Computed values

- NO adsorbate on ruthenium (0001) with ethylbenzene preadsorbed at an areal density of 1.3 nm⁻², 1.59 nm² cell, PhEt: ethylbenzene: r2SCAN+rVV10//rev-vdW-DF2 (remark: the same calculation in rev-vdW-DF2 missed its lab check on clean surfaces; the clean surface's cell may differ in width) change in adsorption energy from the clean surface (positive if weaker) -0.18 eV
- low-density amorphous structure of InGaZnO<sub>4</sub> at 5.24 grams per cubic centimetre, defect-free, quenched sample 4: HSE06 ΔSCF on r2SCAN geometries (remark: such values missed their lab check; a learned potential made the glass) change in the mean binding-energy difference O 1s less In 3d (relative to crystalline In2O3) 0.13 eV, change in the mean binding-energy difference O 1s less Ga 2p (relative to crystalline β-Ga2O3) -0.21 eV, change in the mean binding-energy difference O 1s less Zn 2p (relative to crystalline ZnO) -0.26 eV